Within r2SCAN+rVV10, the band of the O-H stretch of weakly hydrogen-bonded OH bonded to Hf and Si (mixed with the O-H stretch of weakly hydrogen-bonded OH bonded to Si; one mode per cell) at the reacting site after the step O-HfBr3* + H → O-HfBr2* + HBr (earlier: HfBr4 binds at O-H and loses Br as HBr) on (101) surface of α-cristobalite SiO2 with 4.9 Q³ silanols/nm² (simulation cell of 1.6 nm²) (remark: not checked against measurements; the product may have lower forms) is found to have an IR intensity per cell with the field normal to the surface of 45 km/mol.